Calculated properties

CoPd6Au (P4/mmm) was studied in r2SCAN+SOC, where its orbital contribution to the Au magnetic moment with spins oriented along the c axis equals 0.018 μ_B and its gold orbital moment m_orb for S ∥ a equals 0.007 μ_B.
Within r2SCAN+SOC, tetragonal Ti2VMn5B2 (P4/mbm) is found to have an anisotropy constant K of 0.34 MJ/m³, a magnetic anisotropy energy (MAE) of 0.040 meV per magnetic atom, an anisotropy field of 1.2 T, a κ (magnetic hardness) of 0.95 and a theoretical (BH)_max of 93 kJ/m³.
tetragonal HfFeIr4Zn2 (P4/mmm) was studied in r2SCAN meta-GGA, where its EFG Vzz (Hf) equals -0.73 ×10²¹ V/m², its Hf quadrupolar coupling constant CQ (absolute value) equals 59.7 MHz, its max. NQR freq. (Hf) equals 12.8 MHz and its EFG Vzz (Fe) equals 0.17 ×10²¹ V/m².
Within DD-RSH-CAM, a missing arsenic atom (v_As) in tetragonal MgHgSn2As4 (I-4) is found to have a transition level ε(1+/0) measured from the VBM of 0.32 eV and a donor ionization energy (1+/0) of 0.18 eV.
monoclinic PdAu2Sn2Sb2 (C2/m) was studied in r2SCAN meta-GGA, where its Au quadrupolar coupling constant CQ (absolute value) equals 103 MHz and its max. NQR freq. (Au) equals 51.4 MHz.
Within r2SCAN meta-GGA, tetragonal Ti5MoGa2 (P-4m2) is found to have a stiffness coefficient c11 of 228 GPa.
Within r2SCAN meta-GGA, tetragonal YAgCr2O8 (I-4m2) is found to have a per-axis rms displacement of Ag atoms from equilibrium at 0 K of 0.044 Å, a per-axis rms displacement of Y atoms from equilibrium at 0 K of 0.037 Å, a per-axis rms displacement of Cr atoms from equilibrium at 0 K of 0.040 Å and a per-axis rms displacement of O atoms from equilibrium at 0 K of 0.067 Å.
monoclinic TlCuHgS2 (P2/c) was studied in r2SCAN+rVV10, where its EFG Vzz (Hg) equals -18.1 ×10²¹ V/m², its asymmetry parameter of the electric field gradient at Hg equals 0.33, its Hg quadrupolar coupling constant CQ (absolute value) equals 170 MHz and its max. NQR freq. (Hg) equals 86.2 MHz.
Ca4IrCu (C2/c) was studied in r2SCAN meta-GGA, where its EFG Vzz (Ir) equals -29.9 ×10²¹ V/m², its asymmetry parameter of the electric field gradient at Ir equals 0.17, its Ir quadrupolar coupling constant CQ (absolute value) equals 590 MHz and its max. NQR freq. (Ir) equals 297 MHz.
A lanthanum atom occupying an yttrium lattice site (La_Y) in A-type Y2O3 (in the growth that favours it most) was studied in r2SCAN with HSE06 band edges, where its formation energy (EF = Eg/2) equals 0.33 eV.
Within r2SCAN with HSE06 band edges, a chlorine atom occupying an oxygen lattice site (Cl_O) in hexagonal Ba4Nb2O9 (P63/m) (site 12i at 0.11 0.36 0.61) is found to have a donor ionization energy (1+/0) of 1.25 eV and a transition level ε(0/1-) measured down from the CBM of 0.87 eV.
Within r2SCAN meta-GGA, the 197Au Mössbauer spectrum of Ba4Au2In (Cmmm) is found to have a quadrupole splitting ΔEQ of Au of 0.43 mm/s, an EFG Vzz (Au) of 3.71 ×10²¹ V/m² and an asymmetry parameter of the electric field gradient at Au of 0.75.
The 197Au Mössbauer spectrum of Ag4Au4Ge (I4/mmm) was studied in r2SCAN meta-GGA, where its quadrupole splitting ΔEQ of Au equals -0.32 mm/s, its EFG Vzz (Au) equals -2.99 ×10²¹ V/m² and its asymmetry parameter of the electric field gradient at Au equals 0.14.
orthorhombic Ce2IrPdGe4 (Amm2) was studied in r2SCAN meta-GGA, where its EFG Vzz (Ir) equals -4.82 ×10²¹ V/m², its asymmetry parameter of the electric field gradient at Ir equals 0.65, its Ir quadrupolar coupling constant CQ (absolute value) equals 95.2 MHz, its max. NQR freq. (Ir) equals 50.8 MHz and its asymmetry parameter of the electric field gradient at Pd equals 0.13.
The 197Au Mössbauer spectrum of Ti3Au2Al (P4/mmm) was studied in r2SCAN meta-GGA, where its quadrupole splitting ΔEQ of Au equals -2.17 mm/s, its EFG Vzz (Au) equals -20.5 ×10²¹ V/m² and its asymmetry parameter of the electric field gradient at Au equals 0.00.
Within r2SCAN meta-GGA, orthorhombic Ti4Pd3Pt (Pmmm) is found to have an EFG Vzz (Pt) of -7.34 ×10²¹ V/m² and an asymmetry parameter of the electric field gradient at Pt of 0.28.